* Ca1 Cl6 In1 Pu1 (space group P-31c): r²SCAN+rVV10 total magnetic moment per atom 0.6 μB/atom
* Ba4 Mn1 O8 Ta1 (space group Cmmm): r²SCAN+U total magnetic moment per atom 0.0 μB/atom
* Fe1 La1 O4 Ra1 (space group I4mm): r²SCAN+U total magnetic moment per atom 0.0 μB/atom
* Ta14 Ti1 W1 (space group Cmmm): DFT (r2SCAN) total magnetic moment per atom 0.0 μB/atom
* Ag1 Pd4 Pt2 (space group R-3m): DFT (r2SCAN) total magnetic moment per atom 0.2 μB/atom
* MnGeF4 (space group C2/c): r²SCAN+U total magnetic moment per atom 0.0 μB/atom
* ScNi2Ir (space group P4/mmm): DFT (r2SCAN) total magnetic moment per atom 0.2 μB/atom
* PdRuF5 (space group P-1): DFT (r2SCAN) total magnetic moment per atom 0.4 μB/atom
* CoSO4 (cobalt sulphate) (space group F-43m): r²SCAN+U total magnetic moment per atom 0.0 μB/atom
* At1 Cl2 Gd1 (space group C2/m): r²SCAN+rVV10 total magnetic moment per atom 0.0 μB/atom
* Ge1 H1 Pt2 Pu1 (space group Cmcm): DFT (r2SCAN) total magnetic moment per atom 0.0 μB/atom
* Rb2UTa3O12 (space group R-3m): DFT (r2SCAN) total magnetic moment per atom 0.0 μB/atom
* Ir3 Lu1 O12 Ra4 (space group R-3m): DFT (r2SCAN) total magnetic moment per atom 0.0 μB/atom
* Co1 Mg1 O4 Sn1 (space group Imma): r²SCAN+U total magnetic moment per atom 0.0 μB/atom
* VMoSe4 (space group P-6m2): r²SCAN+rVV10 total magnetic moment per atom 0.2 μB/atom
* Mo1 Rh6 V3 (space group P21/m): DFT (r2SCAN) total magnetic moment per atom 0.0 μB/atom
* LaMgTe2 (space group Amm2): r²SCAN+rVV10 total magnetic moment per atom 0.0 μB/atom
* CsRbEu2Sb2 (space group P4mm): r²SCAN+rVV10 total magnetic moment per atom 2.3 μB/atom
* Mg2Am3Sb3O14 (space group R-3m): DFT (r2SCAN) total magnetic moment per atom 0.8 μB/atom
* MnCr2Se2S2 (space group F-43m): DFT (r2SCAN) total magnetic moment per atom 0.9 μB/atom; vs experiment: MnCr2Se2S2 (spinel, Fd-3m): saturation moment per atom 0.369 μB (1.5 K, extrapolated to zero field, magnetization)
* Cu5 Sc4 Ti1 (space group P4/mmm): DFT (r2SCAN) total magnetic moment per atom 0.1 μB/atom
* RbAgPuS3 (space group P21/m): r²SCAN+rVV10 total magnetic moment per atom 0.7 μB/atom
* Ag1 Co1 F4 (space group P-1): r²SCAN+U total magnetic moment per atom 0.0 μB/atom
* K2SrV3F12 (space group C2/m): r²SCAN+U total magnetic moment per atom 0.4 μB/atom